Relaxed structures from a DFT study of interstitial H in amorphous SnO2

They can include metastable forms and reference structures, such as a clean host or a free molecule. Learned potentials proposed many of the starting structures, and made any amorphous part.

A periodic cell (HO104Sn52, charge -1), relaxed in HSE06:
157
Lattice="12.7492 0 0 0 12.7492 0 0 0 12.7492" pbc="T T T"
O 9.701 5.987 0.039
O 1.847 7.714 0.121
Sn 4.034 4.076 0.243
O 6.601 1.012 0.413
Sn 1.088 1.379 0.411
O 5.765 7.66 0.397
Sn 10.157 2.137 0.493
O 5.909 4.729 0.49
Sn 8.731 7.75 0.496
O 3.171 2.345 0.708
O 8.509 3.358 0.745
O 0.028 5.99 0.737
Sn 12.212 10.053 0.943
O 1.509 10.227 1.018
O 11.81 1.027 1.091
O 6.373 11.362 1.106
O 0.624 3.169 1.33
O 7.774 9.224 1.541
Sn 1.886 6.178 1.575
O 3.762 9.365 1.555
Sn 5.775 9.391 1.588
O 9.265 0.742 1.682
O 3.785 5.535 1.697
O 7.781 6.346 1.702
O 10.53 10.861 1.731
O 10.102 8.23 1.827
O 2.055 0.44 1.871
Sn 5.771 6.096 1.941
O 10.735 3.55 1.964
Sn 9.181 4.92 1.962
Sn 7.29 0.105 2.144
Sn 3.895 1.427 2.303
O 5.297 2.777 2.404
Sn 10.863 12.619 2.589
O 12.741 9.161 2.767
Sn 2.072 9.458 2.845
O 5.159 0.037 2.926
Sn 9.25 9.656 2.93
Sn 12.41 3.557 3.046
O 5.6 7.764 3.029
O 2.147 7.438 3.061
O 0.771 5.176 3.168
O 12.58 11.827 3.221
O 8.274 3.689 3.345
O 8.497 11.611 3.334
O 5.915 10.216 3.417
O 2.859 11.295 3.582
O 9.834 5.705 3.683
Sn 1.413 0.063 3.779
O 7.389 1.228 3.817
O 5.731 5.092 3.765
O 2.913 1.492 4.034
O 0.11 1.746 4.006
Sn 6.454 3.125 3.974
O 10.344 0.521 4.428
Sn 4.741 11.454 4.427
O 8.136 8.9 4.46
O 2.911 4.737 4.59
O 10.505 9.809 4.555
O 11.366 3.644 4.731
Sn 6.173 8.673 4.776
Sn 12.303 8.997 4.791
O 1.583 9.417 4.848
Sn 1.457 6.057 4.925
Sn 9.359 4.296 4.995
Sn 8.402 0.053 5.158
Sn 4.494 5.63 5.298
O 12.609 7.128 5.256
O 4.456 9.644 5.389
O 5.154 2.434 5.482
O 6.61 11.67 5.476
Sn 11.525 1.748 5.589
O 3.056 7.093 5.648
O 7.288 3.944 5.68
O 1.625 0.099 5.78
O 5.75 7.06 5.921
Sn 3.404 1.478 5.96
O 9.569 2.365 5.987
O 4.332 12.483 6.151
Sn 8.986 9.534 6.26
O 10.026 7.878 6.385
Sn 2.869 8.939 6.416
O 9.161 11.484 6.483
O 7.408 1.174 6.663
O 6.948 9.182 6.692
O 12.458 9.822 6.7
O 1.169 5.098 6.841
O 11.93 0.083 6.948
O 9.922 4.941 6.865
O 4.529 4.561 6.989
O 2.31 2.542 7.062
Sn 6.246 3.041 7.173
Sn 6.149 12.509 7.237
O 11.778 2.792 7.317
Sn 0.972 11.68 7.305
O 2.53 10.551 7.455
O 1.587 7.987 7.75
O 7.52 6.364 7.81
Sn 9.759 3.008 7.896
Sn 9.586 6.735 7.887
Sn 6.123 7.821 7.928
O 5.164 1.377 8.031
Sn 12.318 4.655 7.991
O 4.159 8.197 8.02
Sn 2.749 4.189 8.073
O 11.661 6.551 8.214
O 7.936 3.557 8.292
Sn 12.509 8.492 8.315
O 9.005 9.022 8.427
O 9.652 1.174 8.746
O 7.189 11.862 8.788
Sn 11.119 12.502 8.753
O 1.701 0.079 8.852
O 12.552 10.992 8.999
O 0.915 3.695 9.092
O 5.65 3.753 9.067
H 11.158 8.869 9.246
O 10.745 4.057 9.301
O 2.988 5.634 9.348
Sn 7.168 5.093 9.449
Sn 2.772 7.54 9.372
O 6.31 9.223 9.498
O 3.118 2.658 9.64
Sn 1.274 1.794 9.801
O 9.114 6.203 9.768
Sn 8.095 10.125 9.766
O 9.7 11.54 9.79
O 5.977 6.659 9.882
Sn 4.919 1.929 9.994
O 12.24 0.695 10.089
O 0.899 7.859 10.123
Sn 8.407 0.37 10.162
O 6.91 1.633 10.393
Sn 0.764 11.674 10.727
O 4.636 0.133 10.876
O 2.14 10.278 10.883
O 8.048 4.251 11.036
Sn 10.069 4.974 11.039
O 12.102 5.657 11.02
O 3.809 8.077 11.007
Sn 5.852 8.207 11.212
O 7.63 11.507 11.251
O 7.936 8.534 11.509
O 1.795 0.423 11.556
O 0.805 2.64 11.578
O 9.061 1.503 11.684
O 5.176 3.017 11.672
Sn 0.119 7.323 11.875
O 11.041 3.541 12.084
O 5.069 10.054 12.111
Sn 5.867 11.995 12.052
Sn 7.164 2.764 12.16
O 12.3 11.441 12.26
Sn 0.204 4.306 12.362
O 11.634 8.701 12.358
Sn 2.949 9.408 12.421
O 2.221 4.919 12.555

A periodic cell (HO104Sn52, charge -1), relaxed in r2SCAN:
157
Lattice="12.7492 0 0 0 12.7492 0 0 0 12.7492" pbc="T T T"
O 9.839 5.925 0.125
O 1.911 7.706 0.202
O 6.664 0.883 0.41
Sn 4.158 3.948 0.424
Sn 8.924 7.782 0.39
Sn 1.155 1.333 0.487
Sn 10.214 2.027 0.49
O 5.968 4.794 0.489
O 5.529 7.665 0.505
O 3.183 2.201 0.723
O 8.575 3.278 0.735
O 0.118 5.899 0.739
Sn 11.995 9.555 0.85
O 1.391 10.238 0.905
O 11.888 0.864 1.129
O 6.383 11.262 1.128
O 0.655 3.138 1.334
Sn 1.986 6.15 1.523
O 7.858 9.15 1.544
O 3.769 9.529 1.57
O 9.341 0.657 1.713
O 7.87 6.4 1.696
Sn 5.803 9.348 1.661
O 10.338 8.332 1.754
O 10.675 10.842 1.778
Sn 9.227 4.903 1.93
O 3.827 5.433 1.856
O 2.009 0.414 2.035
O 10.752 3.454 1.989
Sn 5.836 6.139 1.951
Sn 7.34 0.05 2.152
O 5.248 2.802 2.343
Sn 3.893 1.35 2.37
O 0.059 9.146 2.701
Sn 2.124 9.506 2.747
Sn 10.962 12.574 2.678
O 5.261 0.05 2.95
Sn 9.259 9.66 2.924
Sn 12.428 3.557 3.047
O 2.18 7.432 3.061
O 5.626 7.772 3.125
O 0.782 5.192 3.183
O 8.3 3.727 3.311
O 8.512 11.582 3.37
O 6.025 10.223 3.473
O 2.974 11.421 3.614
O 9.952 5.689 3.658
O 12.598 11.7 3.745
O 7.438 1.251 3.811
O 5.756 5.12 3.805
Sn 6.481 3.157 3.916
Sn 1.488 0.094 3.956
O 0.075 1.68 3.974
O 2.943 1.591 4.123
O 10.351 0.534 4.462
O 8.261 8.795 4.505
Sn 4.83 11.49 4.473
Sn 12.424 9.674 4.581
O 10.459 9.943 4.551
O 11.412 3.638 4.772
O 2.854 4.78 4.823
Sn 1.456 6.244 4.789
O 1.739 9.603 4.773
Sn 6.279 8.696 4.853
Sn 9.404 4.326 5.008
O 12.693 7.645 5.056
Sn 8.426 0.084 5.205
Sn 4.509 5.696 5.333
O 5.189 2.506 5.432
O 4.6 9.723 5.505
O 6.672 11.697 5.536
Sn 11.552 1.754 5.639
O 7.401 3.956 5.636
O 3.063 7.196 5.646
O 1.645 0.318 5.962
O 9.589 2.364 6.032
O 5.747 7.132 6.015
Sn 3.427 1.62 6.071
O 4.368 12.595 6.152
Sn 9.131 9.563 6.293
Sn 2.949 9.043 6.438
O 10.303 7.914 6.517
O 0.445 5.731 6.619
O 12.438 9.947 6.581
O 9.229 11.528 6.586
O 7.403 1.225 6.686
O 7.134 9.163 6.751
O 11.934 0.103 6.938
O 9.91 4.978 6.938
O 4.895 4.645 7.026
Sn 12.422 7.782 7.04
Sn 6.329 3.052 7.093
O 2.536 2.869 7.24
Sn 0.942 11.668 7.336
Sn 6.109 12.569 7.287
O 11.815 2.782 7.397
O 2.617 10.716 7.396
O 1.514 8.203 7.696
Sn 9.704 3.009 7.944
O 7.519 6.403 7.897
O 5.11 1.528 8.032
Sn 6.127 7.907 8.027
Sn 12.293 4.682 8.07
Sn 9.529 6.812 8.073
O 4.135 8.355 8.1
O 7.827 3.576 8.363
Sn 3.483 4.136 8.504
O 11.562 6.618 8.468
O 9.217 8.828 8.603
O 9.585 1.137 8.74
Sn 11.062 12.485 8.725
O 1.731 0.129 8.928
O 12.513 11.031 8.947
O 6.977 11.948 8.88
O 2.804 5.815 9.047
O 0.923 3.836 9.188
O 5.44 3.799 9.28
O 10.712 4.021 9.345
Sn 2.585 7.723 9.379
Sn 7.123 5.125 9.561
O 6.544 9.148 9.619
Sn 1.142 1.916 9.655
O 5.782 6.587 9.847
O 9.742 11.435 9.805
O 3.114 2.603 9.873
O 9.056 6.154 9.922
Sn 8.334 0.155 10.107
O 12.215 0.708 10.082
Sn 4.934 1.806 10.119
O 0.831 7.746 10.237
O 6.933 1.571 10.358
Sn 8.554 9.566 10.366
Sn 0.822 11.663 10.603
O 2.137 10.188 10.723
O 4.608 0.018 10.937
O 3.702 8.021 11.029
O 8.056 4.164 11.065
Sn 10.098 4.891 11.118
O 12.079 5.618 11.075
Sn 5.687 8.125 11.235
O 7.699 11.305 11.31
H 11.227 10.751 11.443
O 0.908 2.507 11.577
O 7.647 8.056 11.608
O 9.074 1.356 11.671
O 5.261 2.865 11.826
O 9.935 9.059 11.78
O 1.729 0.036 11.909
O 12.065 10.935 11.904
Sn 0.015 7.4 11.972
Sn 5.91 11.842 12.034
Sn 7.28 2.597 12.139
O 11.128 3.41 12.078
O 4.998 10.003 12.063
Sn 0.323 4.257 12.296
Sn 2.888 9.44 12.396
O 2.359 4.817 12.576

A periodic cell (HO104Sn52, charge -1), relaxed in HSE06:
157
Lattice="12.7492 0 0 0 12.7492 0 0 0 12.7492" pbc="T T T"
O 9.814 5.922 0.118
O 1.944 7.686 0.202
O 6.699 0.854 0.391
Sn 8.916 7.781 0.387
Sn 1.149 1.35 0.506
Sn 10.211 2.034 0.497
Sn 4.168 3.93 0.462
O 5.944 4.808 0.504
O 5.526 7.681 0.508
O 8.575 3.274 0.726
O 3.174 2.198 0.752
O 0.14 5.911 0.758
Sn 11.997 9.543 0.857
O 1.399 10.205 0.909
O 11.883 0.878 1.143
O 6.384 11.249 1.118
O 0.632 3.138 1.353
Sn 2.002 6.14 1.531
O 7.856 9.141 1.551
O 3.769 9.524 1.575
O 9.349 0.653 1.712
O 7.859 6.394 1.68
O 10.332 8.343 1.735
Sn 5.802 9.345 1.671
O 10.689 10.842 1.788
Sn 9.209 4.902 1.924
O 3.831 5.434 1.873
O 1.983 0.422 2.049
O 10.751 3.478 1.977
Sn 5.829 6.149 1.952
Sn 7.339 0.04 2.128
O 5.225 2.788 2.343
Sn 3.877 1.332 2.382
O 0.057 9.162 2.705
Sn 2.12 9.488 2.739
Sn 10.962 12.577 2.676
O 5.237 0.033 2.937
Sn 9.264 9.655 2.908
Sn 12.412 3.564 3.058
O 2.159 7.425 3.055
O 5.641 7.772 3.124
O 0.796 5.169 3.21
O 8.288 3.719 3.292
O 8.496 11.568 3.342
O 5.986 10.217 3.479
O 9.907 5.687 3.65
O 2.957 11.439 3.634
O 7.422 1.233 3.773
O 5.74 5.115 3.803
O 12.582 11.713 3.757
Sn 6.475 3.157 3.885
Sn 1.467 0.1 3.969
O 0.06 1.694 4.005
O 2.924 1.596 4.119
O 10.326 0.536 4.453
O 8.239 8.816 4.483
O 10.467 9.895 4.529
Sn 4.806 11.491 4.48
Sn 12.433 9.669 4.585
O 11.373 3.637 4.751
Sn 1.468 6.237 4.798
O 1.746 9.589 4.752
O 2.87 4.79 4.859
Sn 6.262 8.7 4.855
Sn 9.387 4.333 5
O 12.709 7.643 5.067
Sn 8.397 0.046 5.153
O 5.198 2.493 5.401
Sn 4.525 5.688 5.352
O 4.592 9.728 5.518
O 6.635 11.703 5.524
Sn 11.51 1.767 5.636
O 7.397 3.955 5.596
O 3.07 7.202 5.632
O 1.649 0.312 5.964
Sn 3.43 1.631 6.044
O 9.576 2.404 6.035
O 5.744 7.134 6.013
Sn 9.122 9.548 6.242
O 4.37 12.62 6.164
Sn 2.941 9.036 6.437
O 9.196 11.495 6.503
O 7.417 1.213 6.625
O 0.442 5.722 6.615
O 10.3 7.941 6.552
O 12.462 9.942 6.575
O 7.145 9.138 6.74
O 9.854 5.002 6.925
O 11.926 0.135 6.959
Sn 6.362 3.031 7.037
O 4.943 4.611 7.03
Sn 12.429 7.774 7.037
O 2.599 2.872 7.237
Sn 0.938 11.687 7.347
Sn 6.117 12.596 7.269
O 11.784 2.824 7.364
O 2.588 10.706 7.377
O 1.519 8.181 7.698
Sn 9.698 3.054 7.935
O 7.514 6.417 7.92
O 5.181 1.572 8.041
Sn 6.136 7.915 8.036
Sn 12.322 4.671 8.075
Sn 9.525 6.817 8.085
O 4.138 8.33 8.091
O 7.802 3.582 8.342
O 11.565 6.603 8.441
Sn 3.539 4.107 8.51
O 9.2 8.805 8.646
O 9.597 1.182 8.745
O 6.991 11.984 8.848
Sn 11.089 12.552 8.763
O 1.715 0.13 8.947
O 2.807 5.777 8.986
O 12.513 11.074 8.954
O 0.918 3.784 9.176
O 10.716 4.048 9.333
O 5.424 3.833 9.367
Sn 2.605 7.668 9.361
Sn 7.116 5.121 9.563
O 6.537 9.145 9.624
Sn 1.177 1.903 9.722
O 9.754 11.476 9.779
O 3.14 2.579 9.869
O 9.057 6.134 9.918
O 5.8 6.596 9.861
Sn 8.344 0.161 10.087
O 12.234 0.735 10.117
Sn 4.97 1.826 10.137
O 0.877 7.717 10.256
O 6.959 1.576 10.356
Sn 8.546 9.553 10.378
Sn 0.822 11.66 10.617
O 2.131 10.211 10.77
O 4.657 0.032 10.932
O 8.063 4.152 11.05
O 3.708 8.035 11.002
Sn 10.101 4.893 11.118
O 12.082 5.625 11.117
Sn 5.684 8.129 11.236
O 7.696 11.303 11.27
H 11.236 10.728 11.451
O 0.92 2.542 11.61
O 7.635 8.07 11.619
O 9.087 1.348 11.676
O 9.912 9.068 11.791
O 1.693 0.092 11.886
O 5.285 2.832 11.876
O 12.071 10.916 11.908
Sn 0.053 7.401 11.985
Sn 5.924 11.823 12.024
Sn 7.307 2.576 12.127
O 11.123 3.417 12.084
O 4.99 10.004 12.056
Sn 0.31 4.267 12.335
Sn 2.896 9.423 12.4
O 2.364 4.795 12.621
